DFT results

Within DFT-r2SCAN, InNZr3 [C2/m] is found to have an imaginary part of the interband dielectric function at 0.5 eV of 59, an imaginary part of the interband dielectric function at 0.75 eV of 38, an imaginary part of the interband dielectric function at 1 eV of 32, an imaginary part of the interband dielectric function at 1.25 eV of 29, an imaginary part of the interband dielectric function at 1.5 eV of 25 and an imaginary part of the interband dielectric function at 2 eV of 20.
BSiY [P-6m2] was studied in DFT-r2SCAN, where its mean Y Bader volume equals 14.9 Å^3, its mean Si Bader volume equals 13.4 Å^3 and its mean B Bader volume equals 17.0 Å^3.